Calculated properties

Formula	Space group	Theory	Modulus of rigidity [GPa]	Modulus of elasticity [GPa]	experiment
GaAl₄Se₄S₄	F4̄3m, cubic	r2SCAN+rVV10	16	44	-
K₃La₂V₃O₁₂	Ia3̄d, cubic	r2SCAN	25	66	-
KTaSi₂O₇	P4bm, tetragonal	r2SCAN	65	166	-
Cu₃Al	I4/mmm, tetragonal	r2SCAN	41	113	Cu3Al (bcc, Im-3m): Young's modulus = 81.4 GPa (polycrystal, 873 K)
CaSi4O9	C2	r2SCAN	88	221	-
Y₁₂O₁₂(CN₂)₄TeSe	P2₁/m, monoclinic	r2SCAN	32	88	-
Rh₂BiSb	P2₁/m, monoclinic	r2SCAN+rVV10	49	132	-
LiBiMgO4	P4122	r2SCAN+rVV10	46	121	-
Ti₆TaPd₉	P4mm, tetragonal	r2SCAN	52	143	-
BaLaYSnOS	P4/mmm, tetragonal	r2SCAN+rVV10	37	92	-
CaBe₈C₃N₂	P3̄m1, trigonal	r2SCAN	197	440	-
Pt₃InGa₅	Imm2, orthorhombic	r2SCAN	25	70	-
LiTlBaMgCrO4(AsO4)(PO4)	P-3	r2SCAN	28	71	-
Zr2CN	Fd-3m	r2SCAN	180	435	-
CoTe₃	Im3̄, cubic	r2SCAN+rVV10	31	78	-
CaAlGeN₃	P2₁, monoclinic	r2SCAN+rVV10	84	216	-
DyYGaAlO₆	P1̄, triclinic	r2SCAN	109	278	-
MgBeSiC2	P3m1	r2SCAN	135	318	-
Zr₄Pt₄In₃Te	P4̄3m, cubic	r2SCAN	38	103	-
ScCu₂Si₂	I4/mmm, tetragonal	LDA	77	195	-
Mg₂HfTe₄	P4₁22, tetragonal	r2SCAN+rVV10	16	44	-
Zn₇In₂As₂Se₇	F222, orthorhombic	r2SCAN	29	75	-
NaCuAl2Si	I4/mmm	r2SCAN	35	88	-
Sn₂SeS	R3m, rhombohedral	r2SCAN+rVV10	21	53	-